Calculated properties

Task: estimate the r²SCAN on HSE06 geometries result for an interstitial ruthenium atom in GaN (charge +1, spin 1/2, about Cs symmetry, nucleus: Ga with 4 N at 1.93 to 1.95 Å, 3.93 Å from the atom with the most spin) (remark: this charge is never the stable one; the isotropic part lacks core polarization; in a test radical the isotropic part was over 25% off the all-electron value).
Answer: isotropic hyperfine parameter a(⁶⁹Ga) 52.8 MHz and ⁶⁹Ga anisotropic hyperfine parameter b (A∥ = a + 2b) 4.55 MHz